r²SCAN gives Cd₄Ag₄Bi₃Sb in I4mm (in the unit cell of Mg₄Ag₄Bi₃Sb) a bulk modulus of 72 GPa.